First-principles data

[r2SCANh] NiW23N48 (space group P1): magnetic moment per atom = 0.1 μB per atom
[r2SCAN] Ag8Cd15PdAl8O32 (space group C2): modulus of rigidity = 21 GPa, Young's modulus = 58 GPa